r2SCAN+U predicts that Gd3FeO6 (Cmc21) has a hole eff. mass (c direction) of 3.1 m0, a hole effective mass along the b axis of 10 m0 and a hole effective mass along a of 20 m0.
r2SCAN predicts that tetragonal Ca1 Hf1 Zn1 (#129) (remark: metallic, and in good metals electrons carry most of the heat) has a ratio of bulk modulus to shear modulus of 1.99, a longitudinal wave velocity of 3.67 km/s, a speed of sound (transverse waves) of 2.01 km/s, an average sound speed v_avg of 2.25 km/s, a T_Debye of 232 K and a minimum lattice contribution to the thermal conductivity of 0.51 W m⁻¹ K⁻¹.
r2SCAN gives rhombohedral At1 B12 Fr3 H12 (#166) an electron effective mass of 0.37 m0.
r2SCAN+rVV10 predicts that rhombohedral Cl6 Li2 Re1 (#148) has a modulus of rigidity of 11.6 GPa, an E-modulus of 28.8 GPa, a Poisson coefficient of 0.25, a density of 3.59 g/cm^3, a bulk modulus −V(∂P/∂V) of 17.3 GPa and a universal elastic anisotropy index of 2.0.
r2SCAN predicts that rhombohedral Hf3 N8 Zr5 (#166) has a Fermi-level DOS including spin-orbit effects of 0.30 per eV per atom and a SOC-corrected cohesive energy of 7.19 eV atom⁻¹.
r2SCAN gives orthorhombic Nb2 Pd1 Sn1 (#71) an ωp of 5.21 eV, a √⟨v_F²⟩ of 5.01 ×10⁵ m/s, a resistivity–mean free path product (ρλ) of 10.1 ×10⁻¹⁶ Ω m², an ωp,min of 3.43 eV, a largest principal value of ωp of 6.08 eV and a best-axis ρλ of 7.51 ×10⁻¹⁶ Ω m².
r2SCAN gives LaMgPd2Al (P4/nmm) an ωp of 4.35 eV, a √⟨v_F²⟩ of 5.10 ×10⁵ m/s, a resistivity–mean free path product (ρλ) of 14.1 ×10⁻¹⁶ Ω m², an ωp,min of 4.03 eV, a largest principal value of ωp of 4.50 eV and a best-axis ρλ of 12.4 ×10⁻¹⁶ Ω m².
r2SCAN+U shifted to the HSE06 gap gives Sr3Co2O5Cl2 (Imm2) a long-wavelength refractive index of 2.11, a high-frequency dielectric constant of 4.45, a real refractive index (589 nm) of 2.26, an optical birefringence (λ → ∞) of 0.193, a Δn(589 nm) of 0.303 and an Abbe number of 7.0.
r2SCAN gives tetragonal As2 Cs1 Ru2 (#139) an interband imaginary permittivity ε″ at 3 eV of 9.6 and an interband imaginary permittivity ε″ at 5 eV of 4.1.
r2SCAN predicts that cubic aluminum (#213) has a N(EF) of 0.39 per eV per atom.
r2SCAN predicts that tetragonal Ga2 Pd9 Y1 (#123) has an electron occupation of the 4p subshell per gallium atom of 1.9 and a centroid of the occupied Ga 4p PDOS (EF = 0) of -3.84 eV.
r2SCAN predicts that monoclinic Mg2 Pd2 Zn3 (#12) has an interband imaginary permittivity ε″ at 0.5 eV of 74, an interband imaginary permittivity ε″ at 0.75 eV of 43, an interband imaginary permittivity ε″ at 1 eV of 29, an interband imaginary permittivity ε″ at 1.25 eV of 21, an interband imaginary permittivity ε″ at 1.5 eV of 14 and an interband imaginary permittivity ε″ at 2 eV of 15.